Calculated properties

Task: estimate the r²SCAN+rVV10 result for the clean GaN(10-10) surface with an adsorbed Nb_6 cluster (most stable three-dimensional or standing geometry).
Answer: shortest Nb-Nb distance in the cluster 2.29 angstrom, nearest-neighbour distance to surface N 1.97 angstrom, Bader charge transfer from the cluster to the support (positive when the cluster loses electrons) 2.47 e, Hirshfeld net spin population N↑ − N↓ of the cluster 1.4 μ_B and E_adh (vs. isolated cluster at its as-adsorbed geometry, positive if bound) 13.37 eV

Q: What does r²SCAN+rVV10 give for a 6-atom niobium nucleus on the surface of monolayer MoTe2 (lowest-energy 2D structure, lying flat) (remark: the flat form isn't level)?
A: The shortest Nb-Nb distance in the cluster is 2.19 angstrom, the nearest-neighbour distance to surface Te is 2.70 angstrom, the Bader charge transfer from the cluster to the support (positive when the cluster loses electrons) is 1.37 e, the Hirshfeld net spin population N↑ − N↓ of the cluster is 1.0 μ_B and the E_adh (vs. isolated cluster at its as-adsorbed geometry, positive if bound) is 5.37 eV.

Q: What does DFT (PBEsol) give for Nb_3 cluster adsorbed on Ti(0001) (lowest-energy 2D structure, lying flat) (remark: the program warned about an electronic state; the slab's magnetism may be an artefact)?
A: The shortest Nb-Nb distance in the cluster is 2.66 angstrom, the nearest-neighbour distance to surface Ti is 2.57 angstrom, the Hirshfeld net spin population N↑ − N↓ of the cluster is 0.0 μ_B and the E_adh (vs. isolated cluster at its as-adsorbed geometry, positive if bound) is 12.44 eV.